We ran DFT (r2SCAN) on monoclinic Mo2O8TaW (space group P2/m, monoclinic) and found that its average distance from the Ta site to its 6 nearest neighbors is 2.018 Å.

When WO3 (space group P4/nmm) (+2.25% shear strain between [100] and [001]) is calculated with GLLB-SC (remark: doubtful), the harmonic mean of the directional hole effective masses is 1.239 m₀.